Computed values

When GeSi₂N₄ (Cc) (uniaxial strain ε = +0.8% along [100]) is calculated with HSE06@PBE, the computed VBM–CBM gap is 4.72 eV. When a 2D sheet of W₂MoS₄Se₂ (biaxial strain ε_∥ = +1%) is calculated with HSE06@PBE, the computed VBM–CBM gap is 2.23 eV. We ran DFT-PBE on TiTa2W2Cr (C2/m) and found that its computed VBM–CBM gap is 0.00 eV. We ran PBE+D3(BJ) on SbSe3 (P4/mmm) (on the lattice of AgSe3) and found that its computed VBM–CBM gap is 0.00 eV. We ran DFT-PBE on HfNbAlC (P-3m1) and found that its computed VBM–CBM gap is 0.00 eV. We ran HSE06@PBE on Rb₂PtC₂ (P-3m1) (constrained to the K₂PtC₂ lattice) and found that its computed VBM–CBM gap is 2.02 eV. We ran hybrid DFT (HSE06) on SnO2 (P42/nmc) and found that its computed VBM–CBM gap is 2.65 eV. In experiments on SnO2 (tetragonal), the band gap is 3.6 eV (bulk value). We ran GW (G0W0@LDA) on ZrSnO₄ (Cmmm) ((010) in-plane biaxial strain of -2%) and found that its computed VBM–CBM gap is 4.28 eV.